| Formula | Space group | System | Functional | Remark | Result | measured |
|---|---|---|---|---|---|---|
| Ta4Sr2PbBa5O18 | P-6, no. 174 | - | HSE | - | density 7.003 g/cm3; ⟨dNN⟩ 2.128 Å; a 6.067 Å; c 15.48 Å; avg. distance from Ba to its 6 NNs 2.773 Å; avg. distance from Pb to its 6 NNs 2.816 Å | - |
| MoTaC2 | P63/mmc | - | r²SCAN | - | density 11.38 g/cm3; ⟨dNN⟩ 2.220 Å; a 2.989 Å; c 11.35 Å; ⟨d⟩ from the Ta site to its 6 NNs 2.263 Å | - |
| ZnAuZr | P63/mmc, no. 194 | - | r²SCAN | - | density 11.16 g/cm3; ⟨dNN⟩ 2.729 Å; a 4.561 Å; c 5.841 Å; ⟨d⟩ from the Zn site to its 10 NNs 2.880 Å | - |
| Rb2PdClF2Br | Amm2 | - | HSE | - | density 3.823 g/cm3; ⟨dNN⟩ 2.379 Å; a 4.076 Å; lattice parameter b 10.89 Å; c 8.425 Å; mean shortest distance from F to any other atom 1.973 Å | - |
| Hf2Ti2O | P-3m1 | - | r²SCAN | - | density 9.472 g/cm3; ⟨dNN⟩ 2.555 Å; a 3.107 Å; c 9.829 Å; ⟨d⟩ from the Ti site to its 12 NNs 3.013 Å | - |
| Pb2MgSe3 | P-3m1 | - | GGA-PBEsol | - | density 7.268 g/cm3; ⟨dNN⟩ 2.907 Å; a 4.157 Å; c 10.31 Å; ⟨d⟩ from the Mg site to its 6 NNs 2.797 Å | - |
| cubic zinc selenide | - | -3% uniaxial strain along [001] | r²SCAN | - | density 5.314 g/cm3; ⟨dNN⟩ 2.448 Å; shortest bond length from Zn to its first coordination sphere 2.448 Å; first-shell Zn bond distance (max.) 2.448 Å; average strain perpendicular to the loading direction 1.144 % | unstrained ZnSe (cubic, F-43m): density = 5.26 g/cm³ |
| Ge2SSe3 | Pmn21, no. 31 | - | r2SCAN+D3(BJ) | - | density 5.181 g/cm3; ⟨dNN⟩ 2.485 Å; a 3.552 Å; lattice parameter b 6.139 Å; c 12.18 Å; avg. distance from Ge to its 6 NNs 2.517 Å | - |
| ZnCd3STe3 | P3m1, no. 156 | - | r²SCAN | - | density 5.480 g/cm3; ⟨dNN⟩ 2.662 Å; a 4.428 Å; c 14.59 Å; ⟨d⟩ from the Zn site to its 4 NNs 2.679 Å | - |
| In3CuSb2S2 | P-4m2, no. 115 | - | r²SCAN | - | density 5.368 g/cm3; ⟨dNN⟩ 2.587 Å; a 4.380 Å; c 11.54 Å; ⟨d⟩ from the Sb site to its 4 NNs 2.785 Å | - |
| Ir4TiHf3 | Imm2, no. 44 | - | r²SCAN | - | density 16.75 g/cm3; ⟨dNN⟩ 2.713 Å; a 6.052 Å; lattice parameter b 7.026 Å; c 6.304 Å; avg. distance from Ti to its 14 NNs 2.990 Å | - |
| TaLu6O12 | R-3, no. 148 | - | r²SCAN | - | density 9.767 g/cm3; ⟨dNN⟩ 2.091 Å; a 9.599 Å; c 9.093 Å; avg. distance from Lu to its 6 NNs 2.235 Å | - |
| InGaAs2O8 | P-1 | - | r²SCAN | - | density 6.314 g/cm3; ⟨dNN⟩ 1.854 Å; a 4.548 Å; lattice parameter b 5.322 Å; c 5.401 Å; ⟨d⟩ from the As site to its 6 NNs 1.849 Å | - |
| CdHf | P4/nmm, no. 129 | - | GGA-PBEsol | - | density 11.72 g/cm3; ⟨dNN⟩ 3.041 Å; a 3.052 Å; c 8.845 Å; ⟨d⟩ from the Cd site to its 14 NNs 3.253 Å | - |
| InPtCu2 | I4/mmm, no. 139 | - | r²SCAN | - | density 12.37 g/cm3; ⟨dNN⟩ 2.732 Å; a 3.932 Å; c 7.586 Å; ⟨d⟩ from the Cu site to its 12 NNs 2.748 Å | - |
| Ca4Rb3CsAs2Sb2 | I4mm, no. 107 | - | r²SCAN | - | density 3.374 g/cm3; ⟨dNN⟩ 3.259 Å; a 7.453 Å; c 16.71 Å; avg. distance from Cs to its 14 NNs 4.127 Å; avg. distance from Rb to its 14 NNs 4.144 Å | - |
| TiO2 | P3221 | - | GGA-PBEsol | - | density 2.244 g/cm3; ⟨dNN⟩ 1.808 Å; a 5.713 Å; c 6.273 Å; ⟨d⟩ from the Ti site to its 4 NNs 1.808 Å | TiO2 (rutile, P42/mnm): density = 4260 kg/m³, or 4.26 g/cm³ (298 K) |
| Ca2ScNbO6 | Fm-3m | - | r²SCAN | - | density 4.067 g/cm3; ⟨dNN⟩ 2.143 Å; a 8.004 Å; avg. distance from Ca to its 12 NNs 2.830 Å | - |
| CoNi3Pt2 | P3m1 | - | r²SCAN | - | density 13.75 g/cm3; ⟨dNN⟩ 2.508 Å; a 2.629 Å; c 12.61 Å; ⟨d⟩ from the Pt site to its 12 NNs 2.705 Å | - |
| Ga2IrRuY | I-4m2, no. 119 | - | r²SCAN | - | density 9.727 g/cm3; ⟨dNN⟩ 2.595 Å; a 4.333 Å; c 9.485 Å; ⟨d⟩ from the Y site to its 18 NNs 3.286 Å | - |
| AlInSb2 | P-4m2 | - | r²SCAN | - | density 4.974 g/cm3; ⟨dNN⟩ 2.724 Å; avg. distance from In to its 4 NNs 2.818 Å; avg. distance from Al to its 4 NNs 2.693 Å | - |
| GaTiZr4 | P4/mmm, no. 123 | - | r²SCAN | - | density 6.400 g/cm3; ⟨dNN⟩ 2.986 Å; a 3.131 Å; c 12.77 Å; ⟨d⟩ from the Ga site to its 12 NNs 3.002 Å | - |
| RhAgCs2F6 | Fm-3m, no. 225 | - | r²SCAN | - | density 5.671 g/cm3; ⟨dNN⟩ 2.271 Å; a 8.844 Å; ⟨d⟩ from the Ag site to its 6 NNs 2.418 Å | - |
| Mg5OSe4 | Immm, no. 71 | - | r²SCAN | - | density 4.134 g/cm3; ⟨dNN⟩ 2.534 Å; a 3.646 Å; lattice parameter b 5.315 Å; c 18.80 Å; ⟨d⟩ from the O site to its 6 NNs 2.441 Å | - |
| Ga2La4SiGe5 | C2, no. 5 | - | r²SCAN | - | density 6.399 g/cm3; ⟨dNN⟩ 2.674 Å; a 6.289 Å; lattice parameter b 14.26 Å; c 6.289 Å; β (conventional cell) 91.49 degrees | - |
| CaSr3S3O | P4/mmm, no. 123 | - | HSE | - | density 3.529 g/cm3; ⟨dNN⟩ 2.883 Å; a 5.766 Å; c 5.874 Å; avg. distance from O to its 6 NNs 2.901 Å; avg. distance from S to its 6 NNs 2.901 Å | - |
| NbCaNO2 | P4mm, no. 99 | - | HSE | - | density 4.354 g/cm3; ⟨dNN⟩ 1.996 Å; a 3.813 Å; c 4.695 Å; ⟨d⟩ from the Ca site to its 8 NNs 2.627 Å | - |
| GaAl2Cu3S6 | C2/m, no. 12 | - | HSE | - | density 3.708 g/cm3; ⟨dNN⟩ 2.219 Å; a 6.176 Å; lattice parameter b 10.70 Å; c 7.170 Å; β (conventional cell) 106.7 degrees | - |
| K2SCl4IBr | I4, no. 79 | - | r²SCAN | - | density 2.873 g/cm3; ⟨dNN⟩ 2.616 Å; a 7.166 Å; c 10.33 Å; mean shortest distance from Br to any other atom 2.565 Å; mean shortest distance from I to any other atom 2.673 Å | - |
| Au2NaCl3 | I4/mmm, no. 139 | - | r²SCAN | doubtful | density 5.822 g/cm3; ⟨dNN⟩ 2.396 Å; a 4.505 Å; c 14.71 Å; ⟨d⟩ from the Au site to its 6 NNs 2.919 Å | - |
| Al3Zn3Cu3Ni2Co | Cmm2, no. 35 | - | r²SCAN | - | density 7.362 g/cm3; ⟨dNN⟩ 2.469 Å; a 4.031 Å; lattice parameter b 12.09 Å; c 5.962 Å; avg. distance from Ni to its 8 NNs 2.472 Å | - |
| SrBa3Si2S8 | C2, no. 5 | - | r²SCAN | - | density 3.468 g/cm3; ⟨dNN⟩ 2.380 Å; a 10.48 Å; lattice parameter b 7.484 Å; c 9.918 Å; β (conventional cell) 91.21 degrees | - |